Computed values

Crystal  Symmetry  System  Functional  Result
Li2MnO2F  Cc  +1% biaxial strain in the (001) plane  PBEsol  volume 9 Å³/atom
CdHgZn2S4  P3m1  +1% biaxial strain in the (0001) plane  PET-MAD-S 1.6 (machine-learned potential)  volume 23 Å³/atom
orthorhombic CoCuGeSi  Pmc2$_1$, no. 26  ε_[010] = +1.2%, uniaxial  PET-OMat-S (machine-learned potential)  total energy per atom referenced to zero strain 0.549 meV/atom; σ$_{uniaxial}$ (tensile > 0) 1.110 GPa
CrNiSe2  P-3m1  at 2.5 GPa  HSE03  largest single-site spin moment (m$_{max}$) 3.186 μB